At the RPBE//rev-vdW-DF2 level, Cl on IrSi(011) (b < a < c), Si-terminated and precovered with 5.1 F adatoms/nm² (A = 1.57 nm²) (remark: the same calculation in rev-vdW-DF2 missed its lab check on clean surfaces) shows an adsorbate binding energy (negative = attractive) of -2.18 eV and a change in adsorption energy relative to the clean surface (positive = weaker binding) of 1.11 eV.
According to binary-encounter-Bethe (BEB) theory on G0W0 levels//ωB97X-D3(BJ), gaseous ReI (name: rhenium monoiodide) (remark: not checked against measurements; a ground state's spin is unsure) has an electron-impact total ionization cross section (TICS) at 50 eV of 12.1 Å², an electron-impact total ionization cross section (TICS) at 70 eV of 11.9 Å², an electron-impact total ionization cross section (TICS) at 100 eV of 11.0 Å², an electron-impact total ionization cross section (TICS) at 200 eV of 8.19 Å², an electron-impact total ionization cross section (TICS) at 500 eV of 4.60 Å² and an electron-impact total ionization cross section (TICS) at 1000 eV of 2.74 Å².
At the r2SCAN+rVV10 level, HfSSe/HfS2 heterobilayer (top/bottom) in AbC/BaC stacking, upper layer Se-Hf-S bottom to top (bottom-up stacking notation, uppercase anions, strained into a commensurate 1×1 cell) (remark: not checked against measurements) shows a relative energy ΔE (reference: AbC AcB stacking) of 2.28 meV per unit cell, an interlayer distance between facing atomic planes of 3.155 angstrom, a dipole potential step (upper vacuum relative to lower vacuum) of -17.8 mV, a rigid-layer shear mode frequency of 12.7 cm^-1, a rigid-layer LBM frequency of 29.1 cm^-1 and an electron transfer from the bottom layer to the top layer of 0.99 ×10¹² cm⁻².
According to LAK ΔSCF on r2SCAN geometries, an O atom (neighbours In at 2.01 Å (which has 4 O), In at 2.07 Å (6 O), In at 2.10 Å (6 O)) in amorphous In-Zn oxide (In:Zn = 1:1) (defect-free, quenched sample 7) (remark: not checked against measurements; a learned potential made the glass) has an O 1s core-level binding energy shift relative to the O average in the defect-free film of 0.06 eV.
According to r2SCAN+rVV10//rev-vdW-DF2, adsorbed AlFI on Al-terminated NiAl(100) (remark: the same calculation in rev-vdW-DF2 missed its lab check; some starts fell apart, so it may be short-lived) has an E_f (vs. Al(s), HF(g), HI(g), H2(g)) of -4.08 eV.
According to r2SCAN+rVV10 with HSE06 band edges, a rhenium atom occupying a magnesium lattice site (Re_{Mg}) in MgZnSe2 (P-4m2) (atomically ordered alloy) (remark: a further charge may be stable; a charge may not be stable) has a most positive thermodynamically stable charge state of 3 e.
According to DFT (LDA), Na-substituted perovskite KTaO3 (2 Na on K sites per 8 formula units) (one quasirandom cell at its zero-stress lattice parameters, P4/mmm space group, pseudocubic axes ordered a ≤ b ≤ c) (remark: the same calculation in r2SCAN+rVV10 missed its lab check; the soft mode is very sensitive to the pseudopotentials) has a soft-mode wavenumber along a of 67 cm^-1, an ω_soft (E ∥ b) of 67 cm^-1, a soft TO mode frequency for E ∥ c of 52 cm^-1, a soft-mode dielectric strength normalised to the sum over all polar phonons (E ∥ a) of 0.79, a soft-mode fraction of the ionic dielectric tensor component ε_ion,bb of 0.79 and a soft-mode dielectric strength normalised to the sum over all polar phonons (E ∥ c) of 0.78.
At the ωB97M-V/SMD//B3LYP-D4 level, hydrolytic cleavage of the silicon–oxygen bond of the low-k organosilicate model compound Si(CH3)2(OH)-OH by H3O⁺ in aqueous acid (extra explicit waters: 3, etchant: 1 M, mechanism: associative) (remark: this method missed its lab check; probably too high, as the hydronium must stay beside the bond) shows an electronic complexation energy (reactant complex minus separated reactants) of -37.9 kJ/mol, an electronic energy of the first saddle point (Si–O bond making with H transfer) relative to the separated-reactant asymptote of 8.7 kJ/mol, an electronic energy of INT (adduct) relative to infinitely separated reactants of -2.0 kJ/mol, an electronic energy of TS2 (Si-O bond cleavage and H transfer) relative to the separated reactants of 8.7 kJ/mol and a product complex (PC) electronic energy relative to infinitely separated reactants of -37.8 kJ/mol.
At the r2SCAN+rVV10 level, a shorted capacitor of wurtzite Al0.67Sc0.33N (0001) between Mo(110) electrodes (8 cation planes thick, ordered alloy with zigzag chains of the rarer cation, bcc Mo strained to fit the film, abrupt single-domain model, with W in place of the metal of the electrode's first plane at its top interface, polarized toward the top interface, at the interface that the polarization points toward) (remark: not checked against measurements) shows a surface density of contacts between the film's Al and the electrode's W of 19.3 per nm², a length of the shortest contact between aluminum in the film and tungsten in the electrode of 2.75 angstrom, an average Al(film)–W(electrode) contact distance of 3.02 angstrom, a surface density of contacts between the film's N and the electrode's W of 1.2 per nm², a length of the shortest contact between nitrogen in the film and tungsten in the electrode of 2.79 angstrom and an average N(film)–W(electrode) contact distance of 2.79 angstrom.
At the DFT-HSE06 level, a rhodium atom occupying a hafnium lattice site (Rh_{Hf}) in HfZrO4 (Pc) (spin magnetic moments of 0 and 1 μB in charge states -1 and -2, respectively) (remark: from an extrapolated curve; such barriers missed their lab check, and real ones can be far lower) shows a classical electron trapping barrier from configuration-coordinate potential energy curves, defect charge -1 before capture of 0.05 eV.
At the HSE06 at r2SCAN's lattice level, B on C's site next to interstitial H in 3C-SiC (F-43m) (3C polytype, charge 0, C2v symmetry, local vibrational mode: the 2nd highest of 3, a bend or wag of H across its bond to B) shows a vibrational frequency in the harmonic approximation of 1567 cm^-1.
At the optB88-vdW on rev-vdW-DF2 geometries level, an ordered monolayer of the carboxylic acid C8H8O2 (R-COOH → RCOO* + ½ H2, R = benzyl) on adsorbate-free Au(111) surface (3.43 molecules/nm², 1 per cell) (remark: not checked against measurements; noisy by about 0.05 eV; without the herringbone reconstruction) shows a substrate workfunction (WF) before SAM deposition of 5.47 eV.